Computed values

An O atom (bonded to 1 In and 2 Ga; 3.99 Å from the defect) at an O vacancy (charge +2; the missing O was bonded to 2 In and 1 Ga; nearest metals In at 2.2 Å, Ga at 2.3 Å, In at 2.4 Å, In at 3.3 Å and Ga at 3.6 Å) in reduced-density amorphous InGaZnO<sub>4</sub> (ρ = 5.53 g cm⁻³) was studied in r2SCAN meta-GGA (remark: not checked against measurements; a learned potential made the glass; without the cell's charged background, about 0.2 eV higher per unit of positive charge; with the core hole its sign may differ), where its O 1s binding energy shift in the initial-state approximation, relative to the O mean in the pristine film equals 0.62 eV and its O 1s binding energy shift in the initial-state approximation, relative to the same atom without the defect equals -0.13 eV.